Computed values

| crystal | symmetry | case | theory | remark | result |
|---|---|---|---|---|---|
| excess Ge atom in non-crystalline Al2O3 | - | charge state +3, E_F at midgap, averaged over the lowest-energy site of each cell | DD-PBE0 on r2SCAN geometries | not checked against measurements; a learned potential made the glass | solution energy relative to a free Ge atom -1.72 eV |
| α-aluminium oxide | R-3c, no. 167 | Zn_Al, charge-state-specific ground-state geometry | hybrid DFT (HSE06) | the supercell may bias an open shell's anisotropy; not checked against measurements | ε(0/-1) − E_VBM at ΔV/V = -1.5% (hydrostatic) 1.063 eV; CTL (0/-1) referenced to the valence band edge, -2% in-plane biaxial strain on (001) 1.072 eV; thermodynamic transition level (0/-1) relative to the valence band maximum, uniaxial stress along [100] giving -1% strain, energetically preferred orientation 1.054 eV; thermodynamic transition level (0/-1) relative to the valence band maximum, uniaxial stress along [100] giving +1% strain, energetically preferred orientation 1.006 eV |
| aqueous equilibrium [Ta(O2)(OH)4(H2O)]⁻ + H2O2 ⇌ [Ta(O2)2(OH)2(H2O)]⁻ + 2 H2O | - | ligand, in any protonation state: peroxide | ωB97M-V/SMD//B3LYP-D4 with 12 explicit outer waters plus a DLPNO-CCSD(T) correction found without them | not checked against measurements, and ωB97M-V/SMD's mean absolute error on binding constants is 1.8 log units | log10(K_eq) at T = 25 °C 8.3 |
| an O vacancy near the interface of amorphous HfO2 on amorphous InGaZn4O7 | - | 1.8 Å into the amorphous HfO2 from interface 2, total charge +2, reaction: H in the O vacancy + H on a nearby anion → the vacancy + H2 | DFT (r2SCAN) | one path at one site in one model; the products have a lower arrangement; only H's modes are counted; not checked against measurements | zero-point energy contribution to the forward reaction barrier for hydrogen (¹H) -0.104 eV; change in forward barrier height due to zero-point energy, deuterated -0.074 eV; ΔZPE‡_rev (H) -0.087 eV; zero-point shift of the backward barrier, ²H -0.062 eV; zero-point energy correction to the reaction energy, with hydrogen -0.017 eV; zero-point energy contribution to ΔE of reaction, with deuterium -0.012 eV |
| noncentrosymmetric orthorhombic Pca2₁ polymorph of Hf0.5Zr0.5O2 | - | biaxially strained (-1%) (101) film, one Hf16Zr16O64 special quasi-random supercell, monodomain state, direction 1 the long axis and direction 3 the polar axis, with P measured from fluorite | r2SCAN+rVV10 | not checked against measurements | elastic constant C44 97 GPa; elastic constant C55 101 GPa; elastic constant C66 142 GPa |
| Ge (germanium) | - | Mn_Ge, charge-state-specific ground-state geometry | DFT (r2SCAN) | - | isotropic elastic dipole in charge state -2 with the Fermi level at the VBM (positive for lattice expansion) 3.1 eV |
| fluorine-on-oxygen substitutional defect in InGaZnO4 (amorphous, low density, 5.53 g/cm³) | - | per-site values, averaged | hybrid DFT (HSE06) | a learned potential made the glass; not checked against measurements | V_O filling energy per ½F2 (charge 0 vacant, +1 occupied, ε_F at the CBM, negative if energy is released) -4.27 eV; V_O filling energy per ½F2 (charge +2 vacant, +1 occupied, ε_F at the CBM, negative if energy is released) -4.58 eV |
| the reaction CH3C(CH2)C(CH2)(CH3)O* → CH3C(CH2)(O)C(CH2)CH2* + H* on Ru(10-11) | - | - | r2SCAN+rVV10//rev-vdW-DF2 | the same calculation in rev-vdW-DF2 missed its lab check | barrier height from the adsorbed reactant to the transition state 0.38 eV |
| Ni in place of one Al atom in the top plane of the Al/Ni-terminated NiAl(110) surface | - | - | rev-vdW-DF2 | - | height of the nickel atom over the uppermost atoms of the pristine surface -0.19 Å; off-center displacement of Ni 0.19 Å; interatomic distance between Ni and the closest other Ni 2.47 Å; shortest d(Ni–Al) 2.76 Å; partial charge on Ni from Bader analysis -0.21 e; max. host atom displacement 0.12 Å |
| a free-standing (100) film of 6 cation layers cut from polar orthorhombic (Pca21) Hf0.5Zr0.5O2 | - | polar axis c, Hf and Zr in alternate planes, with 3 H2O taken up on each face per 26 Å² cell | r2SCAN+rVV10 | not checked against measurements | average bond length of 2-fold coordinated O at the positive polar surface 2.03 Å; average Bader charge of O_2c on the P+ surface -1.28 e; average bond length of 3-fold coordinated O at the positive polar surface 2.14 Å; average Bader charge of O_3c on the P+ surface -1.35 e; average bond length of OH coordinated to 2 cations on the positively polarized surface 2.15 Å; mean q_Bader of OH bound to 2 cations (P+ surface) -0.69 e |
| In-Ga-Zn oxide (amorphous, 1:3:6 metal atomic ratio) | - | In atom (bonded to 5 O at 2.08 to 2.19 Å), defect-free quenched configuration #2 | r2SCAN with semicore states | such values missed their lab check, which had only other elements; a learned potential made the glass | C_Q (e²qQ/h) of ¹¹⁵In 182 MHz |
| orthorhombic HfPtSi (hafnium platinum silicide) | Pnma, no. 62 | r2SCAN-relaxed structure, b < a < c | r2SCAN + SOC + Boltzmann transport with a constant mean free path | not checked against measurements; its Fermi surface is small, so slight doping could change this greatly | transverse orbital magnetoresistance Δρ/ρ at Bλ = 100 T nm (averaged over three axes) 6.1 %; transverse orbital magnetoresistance Δρ/ρ at Bλ = 1000 T nm (averaged over three axes) 190 %; orbital contribution to the longitudinal magnetoresistance at Bλ = 100 T nm, averaged over x, y and z 0.97 %; orbital contribution to the longitudinal magnetoresistance at Bλ = 1000 T nm, averaged over x, y and z 10 % |
| wurtzite AlN doped with La (8.33% of all cation sites), with the dopants restricted to alternating c-planes | - | Al44La4N48 cell at zero stress, uniform ferroelectric switching through the h-BN-like structure | DFT (r2SCAN) | the same calculation in r2SCAN+rVV10 missed its lab check; real films switch at far lower fields | ideal coercive field from the steepest point of the switching energy profile, forward 46.4 MV/cm; intrinsic coercive field from max. dE/dP along the path, backward switching 46.2 MV/cm |
| In-Ga-Zn oxide (amorphous, 3:1:2 metal atomic ratio) | - | In atom (bonded to 5 O; to 6 O without the defect; 2.40 Å from the defect) at an O vacancy (charge +2; the missing O was bonded to 2 In and 1 Ga; nearest metals In at 2.3 Å, In at 2.4 Å, Ga at 2.6 Å, Zn at 3.4 Å and Ga at 3.5 Å) | DFT (r2SCAN) | such values missed their lab check, which had only other elements; a learned potential made the glass | C_Q (e²qQ/h) of ¹¹⁵In -176 MHz; EFG asymmetry parameter η 0.15 |
| methyl-terminated OSG (SiCOH) with Me/Si ≈ 0.33 (Si30C10O55H30 cell) | - | reaction Si-O + H2 → Si-H + H-O of one molecule with one Si-O bond, in the product structure for one 1.63 Å bond of the attacked SiO4 unit, selected for low transition-state energy, the leaving O bridging 2 Si at an angle of 126° | r2SCAN+rVV10 | the glass is a bond-switching model | distance of the departing oxygen atom from the attacked silicon atom 2.60 Å; Si–H distance (attacked atom to the molecule's attacking atom) 1.46 Å; interatomic distance between the reacting molecule's attacking H and the migrating H 2.19 Å; distance between the leaving O and the transferred H 0.97 Å |
| reaction Ir(CH2CHCH2)(CO)3(g) + 1/2 H2(g) → Ir(s) + CH3CHCH2(g) + 3 CO(g) | - | - | ωB97M(2) with measured sublimation enthalpies | the same calculation in ωB97M-V missed its lab check | ΔH(298 K) of reaction 1.40 eV |
| ZnO (zinc(II) oxide) | - | N_i, overall spin moment 1 μB when the defect charge is +2, 2 μB when it is +1, metastable arrangement when it is +2 | HSE06 + one-dimensional multiphonon theory | one charge is never the lowest (negative U); other routes probably dominate; such values missed their lab check badly, and real capture can be far faster | electron capture cross-section σ_n at 300 K via direct multiphonon emission, defect charge q = +2 before capture 3.2e-18 cm²; electron capture cross-section σ_n at 150 K via direct multiphonon emission, defect charge q = +2 before capture 4.8e-19 cm²; electron capture cross-section σ_n at 450 K via direct multiphonon emission, defect charge q = +2 before capture 1.1e-17 cm²; C_n (300 K, direct multiphonon capture, defect charge q = +2 before capture) 7.6e-11 cm³/s; activation energy of the electron capture cross-section near 300 K, charge state +2 0.08 eV |
| freestanding (110)-oriented tetragonal HfO2 (P42/nmc) thin film with a thickness of 2 cation layers | - | H2O adsorbed on both surfaces at 2 per 26 Å² each, indexed to lattice parameters 3.6, 3.6 and 5.2 Å | LDA on r2SCAN+rVV10 geometries | the same calculation in r2SCAN+rVV10 missed its lab check | surface energy per unit area (mean of both faces, relative to the crystal and free H2O at 0 K) -0.65 J/m² |
| 2H-WS2 (P63/mmc) with As on 1% of the S sites (3.7×10²⁰ cm⁻³) | - | bulk layered crystal, periodic array of neutral dopants, at the undoped r2SCAN+rVV10 lattice, no spin-orbit coupling | r2SCAN on r2SCAN+rVV10 geometries | not checked against measurements | E_V − E_F 0.252 eV; ε_c − ε_F 1.372 eV |
| Si (elemental silicon) | - | B diffusing interstitially, path: the lowest for long-range travel, charge -1 | hybrid DFT (HSE06) | the same calculation in r2SCAN missed its lab check | lowest eigenvalue of the saddle-point elastic dipole tensor relative to the orientation-averaged ground state (positive for lattice expansion) -6.0 eV; intermediate principal value of the saddle-point elastic dipole tensor relative to the orientation-averaged ground state (positive = expansive) 5.2 eV; largest principal value of the saddle-point elastic dipole tensor relative to the orientationally averaged ground-state dipole tensor (positive for lattice expansion) 11.0 eV |
| first intermediate in the aqueous cleavage of the Ge-H bond of GeF3-H by HF2⁻ | - | 3 further explicit waters, etchant at 1 mol/L, associative path; at this point: adduct | B3LYP-D4/C-PCM | - | Ge–H distance to the leaving group 1.519 Å |
| amorphous Ga-Zn oxide (Ga:Zn = 1:2) | - | Zn atom (bonded to 4 O; 3.95 Å from the defect) at an O vacancy holding one H (charge -1; as H on metal; the missing O was bonded to 1 Ga and 3 Zn; nearest metals Zn at 1.5 Å, Zn at 1.6 Å, Zn at 1.8 Å, Zn at 2.0 Å and Zn at 3.3 Å) | HSE06 on r2SCAN geometries | such values missed their lab check; a learned potential made the glass; metals trap two of the electrons, and in HSE06 such forms are almost never as stable as charge +1 | electric quadrupole interaction constant C_Q(⁶⁷Zn) 23.6 MHz |
| hydroxylated α-cristobalite SiO2(101) with 4.9 single silanols per nm² | - | reaction O-H* + SiMe3(NEt2) → O-SiMe2(NEt2)* + CH4 (first ligand exchange), 1.63 nm² supercell | HSE06-D3(BJ)//r2SCAN+rVV10 | not checked against measurements | adsorption energy of the reactant before it reacts (negative values mean binding) -0.99 eV; energy of reaction between isolated reactants and isolated products -1.90 eV; ΔE_rxn from the separated reactants to the separated products, at the most favourable site found -2.05 eV; pre-desorption reaction energy, from separated reactants to adsorbed products -2.13 eV; desorption energy E_des (gaseous product) 0.22 eV |
| hexagonal Pd2Si (dipalladium silicide) | P-62m, no. 189 | free-standing [0001] NW (diameter 0.56 nm), Pd4Si2 per period, 6 atoms in total | PBEsol on rescaled r2SCAN geometries | partly reconstructed from the ideal cut | g(E_F), electronic density of states per atom at the Fermi level 0.740 states/(eV atom) |
| the reaction H2* + F* → HF* + H* on Mo(110) precovered with 7.1 F per nm² | - | 1.12 nm² cell | harmonic transition-state theory on RPBE//rev-vdW-DF2 | the layer rearranges into a higher form than its reference, and a lower one may exist; an adsorbed state may be short-lived | 300 °C reverse rate constant per site at unit coverages, log10(k/s⁻¹) 9.6 |
| TiSi2(001) surface Ti vacancy (C49, Si/Ti-terminated) | - | ideal truncation of the bulk crystal | DFT (r2SCAN) | not checked against measurements; a lower path may exist; a lower form of the defect may exist; uses lower magnetic states in which it wasn't relaxed; this ideal face wouldn't be stable in equilibrium | ν_0 along [100] from the Vineyard formula 120 THz; modulus of the imaginary normal-mode frequency at the saddle-point configuration, jump along [100] 4.2 THz |
| gaseous Nb(OMe)⁻ | - | anion of: methoxoniobium | ωB97M-V//ωB97X-D3(BJ) | - | GS spin multiplicity 4 |
| C2H6 adsorbate on 4H-SiC(0001) with a complete Si–H termination layer | - | intact molecule, surface coverage 1.02 nm^-2 | r2SCAN+rVV10 | not checked against measurements | adsorption energy (negative if bound) -0.14 eV |
| organosilicate glass (SiCOH) with one methyl group to each Si (modelled as Si22C22O33H66) | - | one triplet O2 molecule | rev-vdW-DF2 on r2SCAN+rVV10 geometries | not checked against measurements; the glass is a bond-switching model; the search can miss sites where the gas takes an electron or reacts | median lowest-site insertion energy E_ins (5 cells, free-gas reference, negative = bound) -0.19 eV |
| m-zirconium oxide | - | In_Zr, q = -1, defect density 1×10²⁰ cm⁻³, without phonon-carrier scattering | PBEsol (partly with r2SCAN force constants) + T-matrix and Boltzmann transport | the same calculation in r2SCAN missed its lab check on dopants that give free carriers; the host's anharmonic force constants fit less well than usual | ⟨τ_ph-def⁻¹⟩ at 1.5 THz (mass difference only) 0.039 ns⁻¹; ⟨τ_ph-def⁻¹⟩ at 2 THz (mass difference only) 0.14 ns⁻¹; ⟨τ_ph-def⁻¹⟩ at 3 THz (mass difference only) 1.3 ns⁻¹; ⟨τ_ph-def⁻¹⟩ at 4 THz (mass difference only) 4.4 ns⁻¹; ⟨τ_ph-def⁻¹⟩ at 6 THz (mass difference only) 5.2 ns⁻¹; ⟨τ_ph-def⁻¹⟩ at 8 THz (mass difference only) 6.0 ns⁻¹ |
| gas-phase reaction Ge(nPr)Cl3 → GeHCl3 + propene | - | - | CCSD(T)//PBE0-D3(BJ) | not checked against measurements | 298 K reaction enthalpy 132.0 kJ mol⁻¹ |
| wurtzite AlN co-doped with Si on 4.17% of cation sites and C on 4.17% of anion sites | - | 0 GPa, Al46Si2C2N46 quasirandom supercell, single configuration | hybrid DFT (HSE06) | - | basal-plane static dielectric constant at fixed strain 7.89; static dielectric tensor component ε_33 at fixed strain 9.39 |